First-principles data

Formula  Symmetry  Method  Interband ε2 at 0.5 eV  Interband ε2 at 0.75 eV  Interband ε2 at 1 eV  Interband ε2 at 1.25 eV  Interband ε2 at 1.5 eV  Interband ε2 at 2 eV
BaNiPdSb2  No. 119  r2SCAN  25  13  13  19  17  10